Simulation summary

* hcp Ru (P63/mmc), Lu substituting for Ru, 1 in 36: PBEsol lattice constant a 2.703 Å, unit-cell parameter c 4.278 Å, avg. dopant–NN distance (12 neighbors) 2.747 Å, relative variation of the volume per atom 1.626 %
* CdZn₃SeTe₃ (Cm): r²SCAN hole eff. mass (directional harmonic avg.) 0.239 mₑ
* AgCrO₃F (C2/m), 2D slab, 1-layer slab: r²SCAN+D3(BJ) VBM depth below vacuum 7.05 eV
* Cd₃ZnS₃Te (112̄0) (R3m), thickness t = 12.4 Å: HSE06 VBM depth below vacuum 6.48 eV
* TiV₄W (F4̄3m), Ta incorporated on the vanadium sublattice (Ta_V), 1/16 substitution: mBEEF N(E) within ~0.4 eV of E_F 1.254 states/eV per atom
* CsRbHgF₆ (P3m1): PBEsol N(E) within ~0.4 eV of E_F 0.597 states/eV per atom
* RhCo₈ (I4/mmm): MACE-MPA-0 (machine-learned potential) G_H 104.1 GPa, E_Hill 266.3 GPa, stiffness matrix element C11 363.6 GPa, stiffness matrix element C12 87.78 GPa, stiffness matrix element C13 155.3 GPa, stiffness matrix element C33 288.1 GPa
* FeNiAl₂ (P4/mmm): r²SCAN N(E) within ~0.4 eV of E_F 0.585 states/eV per atom
* Ta3Sn (Pm-3n): mBEEF N(E) within ~0.4 eV of E_F 0.988 states/eV per atom
* Pt₆Cu₅Al (C2/m): r²SCAN N(E) within ~0.4 eV of E_F 0.570 states/eV per atom
* Ta8Mo (I4/mmm): PET-MAD-S 1.6 (machine-learned potential) (remark: without LO-TO splitting) maximum zone-center phonon frequency (no LO-TO splitting) 178 cm-1
* V3Mo2Rh (P4/mmm), (101) surface, 8.6 Å film: HISS (remark: doubtful: it includes the strain energy of another functional's geometry) surface energy γ 3.06 J/m^2